Simulation summary

RPBE//rev-vdW-DF2 run on surface step CH2CHO* + O* → CH2CO* + OH* on the (110) face of molybdenum finished: activation barrier from the separately adsorbed reactants = 1.64 eV